| formula | symmetry | system | theory | remark | result |
|---|---|---|---|---|---|
| anatase TiO2 | I41/amd | Be on Ti's site | DFT-r2SCAN | the spin is unsure | number of unpaired electrons (q = +4) 2; number of unpaired electrons (q = +1) 1; number of unpaired electrons (q = 0) 0.0; number of unpaired electrons (q = -2) 0.0 |
| ferroelectric lithium tantalate | R3c | Ti in an interstitial position | DFT-r2SCAN | the spin is unsure; a lower state may be missing; the guest may have taken a host atom's site | number of unpaired electrons (q = +4) 0.0; number of unpaired electrons (q = +3) 1; number of unpaired electrons (q = +1) 1; number of unpaired electrons (q = 0) 0.0; local magnetic moment on the Ti atom in charge state +3, within its PAW sphere 0.75 μB; local magnetic moment on the Ti atom in charge state +1, within its PAW sphere 0.72 μB |
| B-tantala | - | Sb substituting for Ta | DFT-r2SCAN | - | number of unpaired electrons (q = +1) 1; number of unpaired electrons (q = 0) 0.0; number of unpaired electrons (q = -2) 0.0 |
| o-hafnia | Pca21 | vanadium substituting for Hf | DFT-r2SCAN | - | number of unpaired electrons (q = +1) 0.0; number of unpaired electrons (q = 0) 1; number of unpaired electrons (q = -1) 2; number of unpaired electrons (q = -2) 3; local magnetic moment on the V atom in charge state 0, within its PAW sphere 1.01 μB; local magnetic moment on the V atom in charge state -1, within its PAW sphere 1.85 μB |